LaBeTiN3 in No. 11 was studied in DFT (r2SCAN), where its number of 5d electrons per lanthanum atom in filled states equals 1.3, its occupied La 5d band center relative to the valence band maximum equals -2.98 eV, its number of 4f electrons per lanthanum atom in filled states equals 0.3, its occupied La 4f band center relative to the valence band maximum equals -1.90 eV, its number of 3d electrons per titanium atom in filled states equals 2.1 and its occupied Ti 3d band center relative to the valence band maximum equals -2.96 eV. AuSbSe3 in No. 12 was studied in r²SCAN+rVV10, where its number of 5d electrons per gold atom in filled states equals 9.3, its occupied Au 5d band center relative to the valence band maximum equals -4.48 eV, its number of 5s electrons per antimony atom in filled states equals 1.8, its occupied Sb 5s band center relative to the valence band maximum equals -8.98 eV, its number of 5p electrons per antimony atom in filled states equals 2.5 and its number of 4p electrons per selenium atom in filled states equals 4.4. Cu2MgGaS4 in No. 121 was studied in DFT (r2SCAN), where its number of 3d electrons per copper atom in filled states equals 9.6, its occupied Cu 3d band center relative to the Fermi level equals -1.98 eV, its number of 4s electrons per gallium atom in filled states equals 1.0, its occupied Ga 4s band center relative to the Fermi level equals -8.30 eV, its number of 4p electrons per gallium atom in filled states equals 1.7 and its number of 3p electrons per sulfur atom in filled states equals 4.9. Li2Sn in No. 63 was studied in DFT (r2SCAN), where its number of 5s electrons per tin atom in filled states equals 1.5, its occupied Sn 5s band center relative to the Fermi level equals -7.49 eV, its number of 5p electrons per tin atom in filled states equals 3.5 and its occupied Sn 5p band center relative to the Fermi level equals -2.42 eV. CrRh4AuGa2 in No. 123 was studied in DFT (r2SCAN), where its number of 3d electrons per chromium atom in filled states equals 4.8, its occupied Cr 3d band center relative to the Fermi level equals -2.22 eV, its number of 4d electrons per rhodium atom in filled states equals 8.4, its occupied Rh 4d band center relative to the Fermi level equals -2.41 eV, its number of 5d electrons per gold atom in filled states equals 9.5 and its occupied Au 5d band center relative to the Fermi level equals -4.78 eV. Within DFT (r2SCAN), FeRh3Sb8 in No. 10 is found to have a number of 3d electrons per iron atom in filled states of 6.8, an occupied Fe 3d band center relative to the Fermi level of -2.48 eV, a number of 4d electrons per rhodium atom in filled states of 8.4, an occupied Rh 4d band center relative to the Fermi level of -2.86 eV, a number of 5s electrons per antimony atom in filled states of 1.7 and an occupied Sb 5s band center relative to the Fermi level of -9.48 eV. Within r²SCAN+rVV10, K2Yb2BiP in No. 99 is found to have a number of 3p electrons per potassium atom in filled states of 6.0, an occupied K 3p band center relative to the valence band maximum of -15.95 eV, a number of 5d electrons per ytterbium atom in filled states of 1.6, a number of 4f electrons per ytterbium atom in filled states of 13.8, an occupied Yb 4f band center relative to the valence band maximum of -0.08 eV and a number of 6s electrons per bismuth atom in filled states of 1.6. Within DFT (r2SCAN), diyttrium carbide in No. 194 is found to have a number of 4d electrons per yttrium atom in filled states of 1.9, a number of 2p electrons per carbon atom in filled states of 3.4 and an occupied C 2p band center relative to the Fermi level of -2.03 eV. Within r²SCAN+rVV10, C10H12ClN3O in No. 2 is found to have a number of 2p electrons per carbon atom in filled states of 2.7, an occupied C 2p band center relative to the valence band maximum of -4.75 eV, a number of 1s electrons per hydrogen atom in filled states of 0.6, an occupied H 1s band center relative to the valence band maximum of -5.55 eV, a number of 2p electrons per oxygen atom in filled states of 4.7 and an occupied O 2p band center relative to the valence band maximum of -2.79 eV. Ni3Au3Te8 in No. 166 was studied in r²SCAN+rVV10, where its number of 3d electrons per nickel atom in filled states equals 8.8, its occupied Ni 3d band center relative to the Fermi level equals -2.55 eV, its number of 5d electrons per gold atom in filled states equals 9.6, its occupied Au 5d band center relative to the Fermi level equals -4.91 eV, its number of 5s electrons per tellurium atom in filled states equals 1.9 and its occupied Te 5s band center relative to the Fermi level equals -11.96 eV. Within DFT (r2SCAN), SrVAsO6 in No. 163 is found to have a number of 2p electrons per oxygen atom in filled states of 4.9 and an occupied O 2p band center relative to the valence band maximum of -2.03 eV. CaAg4ZnGa2 in R-3m was studied in DFT (r2SCAN), where its number of 4d electrons per silver atom in filled states equals 9.8, its occupied Ag 4d band center relative to the Fermi level equals -5.29 eV, its number of 3d electrons per zinc atom in filled states equals 10, its occupied Zn 3d band center relative to the Fermi level equals -7.88 eV, its number of 4s electrons per gallium atom in filled states equals 1.5 and its occupied Ga 4s band center relative to the Fermi level equals -6.32 eV.